Simulation summary

Within RPBE ΔSCF on r2SCAN+rVV10 geometries, a surface Cu atom (bonded to 8 Cu, and to C and Ru of the adsorbate; 0.1 Å above the adsorbate-free surface's top heavy atom) beside intact adsorbed Ru(EtCp)2 on clean Cu(100) (0.99 nm⁻² coverage) (remark: its lab check passed, but had no case like this; partly dissociated, with a bond stretched by over 18%) is found to have a Cu 2p3/2 core-level binding energy (CLBE, Fermi-level reference, aligned to one measured peak) of 932.82 eV and a XPS chemical shift of Cu 2p3/2 from the substrate component of 0.01 eV.